| Crystal | System | Functional | Minimum N-Pt distance between adsorbate N and surface Pt [angstrom] |
|---|---|---|---|
| N2/Pt(111), clean surface | molecular adsorption, coverage 0.94 nm⁻² | RPBE | 1.98 |